Computed values

At the SevenNet-l3i5 (machine-learned potential) level, AuB (#164) shows a ΔE_f of 0.36 eV/atom.
According to DFT-HSE06, MgZrIrGa (#216) has a ΔE_f of -0.73 eV/atom.
According to DFT-HSE06, Ni2Cu3Al2 (#12) has a ΔE_f of -0.31 eV/atom.
At the r2SCAN-L level, Ta2Ni3Rh (R-3m) shows a ΔE_f of -0.25 eV/atom.
According to MACE-MPA-0 (machine-learned potential), Zr2GeC (R3m) has a ΔE_f of -0.79 eV/atom.
According to DFT (LDA), CaIrAl4Si2 (#123) has a ΔE_f of -0.56 eV/atom.
According to PET-OMat-S (machine-learned potential), Sr2Ru4GaGeAs2 (#38) has a ΔE_f of -0.53 eV/atom.
At the DFT-PBEsol level, TiAlO3 (R-3) shows a ΔE_f of -2.98 eV/atom.
At the DFT-r2SCAN level, CuAgAl2O4 (#82) shows a ΔE_f of -2.07 eV/atom.
According to DFT-PBEsol, LiNaMoS4 (#82) has a ΔE_f of -0.75 eV/atom.
According to DFT-PBEsol, Nb2AuC (#166) has a ΔE_f of -0.48 eV/atom.
According to DFT-PBEsol, B3N2P (#119) has a ΔE_f of -0.62 eV/atom.
At the rev-vdW-DF2 level, PtPd2Al (#123) shows a ΔE_f of -0.63 eV/atom.
At the DFT-r2SCAN level, ScCuOTe (#129) shows a ΔE_f of -1.86 eV/atom.
At the rSCAN level, MgScCuPt (#99) shows a ΔE_f of -0.66 eV/atom.
According to AM05, Cs4Br3I (#65) has a ΔE_f of -2.01 eV/atom.
At the PET-OMat-S (machine-learned potential) level, ZrTi2NbGe2 (#99) shows a ΔE_f of -0.63 eV/atom.
According to DFT (LDA), Au3PS4 (I-42m) (remark: doubtful: it includes the strain energy of another functional's geometry) has a ΔE_f of -0.03 eV/atom.
According to r2SCAN+D3(BJ)-ATM, Hg4SSe2Te (#25) has a ΔE_f of -0.22 eV/atom.
According to WC, Ni5PdCu2 (#139) (remark: doubtful: it includes the strain energy of another functional's geometry) has a ΔE_f of 0.06 eV/atom.
At the DFT-r2SCAN level, TiTaCo2Si2 (#38) shows a ΔE_f of -0.27 eV/atom.
According to r2SCAN-L, YRhCuSi2 (#119) has a ΔE_f of -0.76 eV/atom.
At the MS0 level, Pd6In3Hf2Ga (#65) shows a ΔE_f of -0.70 eV/atom.
At the DFT-PBEsol level, HfNbGe2 (#44) shows a ΔE_f of -0.26 eV/atom.
According to optB86b-vdW, Y3CuNi2 (#123) (remark: doubtful: it includes the strain energy of another functional's geometry) has a ΔE_f of -0.36 eV/atom.
At the PET-MAD-S 1.6 (machine-learned potential) level, HfTi2Ga (#47) shows a ΔE_f of -0.22 eV/atom.
According to MACE-MPA-0 (machine-learned potential), Ni3In2Au (#191) has a ΔE_f of -0.05 eV/atom.
At the PET-OMAD-S (machine-learned potential) level, Zn5STe4 (#119) shows a ΔE_f of -0.46 eV/atom.
At the MACE-MPA-0 (machine-learned potential) level, Li3Zn (#187) shows a ΔE_f of -0.05 eV/atom.
At the DFT-r2SCAN level, Rb2NaTlI4 (P2/m) shows a ΔE_f of -1.52 eV/atom.
At the DFT-r2SCAN level, IrCu2 (#164) shows a ΔE_f of 0.06 eV/atom.
At the DFT-HSE06 level, YHfIrZn (#216) shows a ΔE_f of -0.58 eV/atom.